polar orthorhombic Hf₀.₂₅Zr₀.₇₅O₂ (space group 29) with a cation-site Ge fraction of 6.25% (unstressed, disorder represented by a single Zr₂₃Hf₇Ge₂O₆₄ quasirandom cell) was studied in r2SCAN+rVV10, where its mean Z* of Ge equals 4.45 e, its mean Z* of Zr equals 5.34 e, its mean Z* of Hf equals 5.26 e and its mean Z* of O equals -2.63 e. Within optB88-vdW//r2SCAN+rVV10, (cyclopentadienyl)tris(dimethylamido)hafnium adsorbed on a full inhibitor layer of ethanethiol (bound by EtSH → C2H5S* + ½ H2; 6.1 per nm²), less one molecule per cell, on bare tungsten(110) (in-plane cell area 1.48 nm²) (remark: not checked against measurements) is found to have a molecular ΔE_ads (negative for binding) of -0.59 eV. SiH₃F(ads) → SiH₃(ads) + F(ads) on Si-terminated PtSi(011) (axes b < a < c) was studied in harmonic transition-state theory on RPBE//rev-vdW-DF2 (remark: the reactant is unbound in this method, so this means little), where its log10 of the forward rate constant in s⁻¹ at 200 °C equals 3.2, its log10 of the forward rate constant in s⁻¹ at 300 °C equals 4.7 and its log10 of the forward rate constant in s⁻¹ at 400 °C equals 5.7. Sb_3/TiN(111)-Ti (clean surface, Ti-terminated) (lowest total energy among the structures sampled, no cluster-surface reaction) was studied in RPBE (remark: the same calculation in r2SCAN+rVV10 missed its lab check; the slab's magnetism may be an artefact), where its per-atom atomisation energy of the adsorbed cluster into gas-phase atoms, leaving the clean slab equals 4.19 eV. Within r2SCAN with HSE06 band edges, interstitial P in monoclinic hafnia (remark: a lower state may be missing; such peaks were too low in GaN) is found to have a vertical emission energy for radiative hole capture by the -3 state of 2.87 eV. Within r2SCAN+rVV10, polar orthorhombic (Pca21) Hf₀.₅Zr₀.₅O₂ ((111) layer strained biaxially by 0%, random alloy modelled by a single Hf₁₆Zr₁₆O₆₄ SQS, no domain walls, long axis as 1 and polarization direction as 3, fluorite taken as the nonpolar reference) (remark: not checked against measurements) is found to have an elastic constant C44 of 93 GPa, an elastic constant C55 of 95 GPa and an elastic constant C66 of 135 GPa. Within r2SCAN+rVV10, Pd_6/GaN(10-10) (clean surface) (lowest total energy among the structures sampled, no cluster-surface reaction) (remark: this method missed its lab check; a larger cell may hold a lower, longer shape) is found to have an energy gain per atom on clustering of isolated adatoms (positive if clustering is favourable) of 0.59 eV, an adatom detachment energy (one atom, final state an isolated adatom) of 0.80 eV, a per-atom atomisation energy of the adsorbed cluster into gas-phase atoms, leaving the clean slab of 3.54 eV, a dissociation energy into adsorbed 4-atom and 2-atom clusters of 1.46 eV and a dissociation energy into adsorbed 3-atom and 3-atom clusters of 1.52 eV. An S atom (bonded to 2 H, and to Ru of the surface) of intact adsorbed H2S on Ru(0001) slab with an ordered (2×2) overlayer of O adatoms in threefold hcp positions (¼ monolayer) (coverage = 0.99/nm2) was studied in RPBE ΔSCF on r2SCAN+rVV10 geometries, where its sulfur 2p3/2 electron binding energy below the Fermi level after calibration against a single experimental peak equals 163.76 eV.